Computed values

We ran LAK on Cs4PdNiSb4 (cesium palladium nickel antimonide) (C2/m) (remark: doubtful: it includes the strain energy of another functional's geometry) and found that its ΔEf is -0.50 eV atom⁻¹.
We ran PBE+U on SrMgFeF6 (strontium magnesium iron fluoride) (P-31c) and found that its total magnetic moment per atom is 0.44 μB per atom.
When Co2Cu (I4/mcm) is calculated with DFT-PBE (remark: doubtful: it includes the strain energy of another functional's geometry), the ΔEf is 0.41 eV atom⁻¹.
We ran DFT-PBE on FeCoB2 (iron cobalt boride) (Pmn21) (-1.5% biaxial (010) strain at constant perpendicular cell length) and found that its mean nearest-neighbour distance is 1.941 Å, its shortest bond length from Fe to its first coordination sphere is 2.106 Å and its longest Fe–X distance (X = first-shell neighbor) is 2.136 Å.